[PBE] rock-salt gadolinium nitride, biaxially strained by +1% in the (110) plane, cell otherwise fixed: mean nearest-neighbour distance = 2.505 Å, distance from gadolinium to the closest atom in its first coordination shell = 2.505 Å, largest Gd–ligand distance in the first coordination shell = 2.517 Å
[PBEsol] Zr3S2Se4, sheet: mean nearest-neighbour distance = 2.599 Å, geometric thickness (center to center of the outermost atoms) = 3.199 Å, unit cell dimension a = 6.404 Å, mean distance d_avg of the 6 nearest atoms from the Zr site = 2.631 Å
[PBEsol] Ba2ZrSnO6 (P4/mmm), biaxially strained by +3.6% in the (110) plane, cell otherwise fixed: mean nearest-neighbour distance = 2.284 Å, distance from barium to the closest atom in its first coordination shell = 2.982 Å, largest Ba–ligand distance in the first coordination shell = 3.045 Å
[PBEsol] cadmium sulfide (P6_3mc), uniaxial strain ∥ [0001]: +1.5%, transverse dimensions constant: mean nearest-neighbour distance = 2.530 Å, distance from sulfur to the closest atom in its first coordination shell = 2.529 Å, largest S–ligand distance in the first coordination shell = 2.536 Å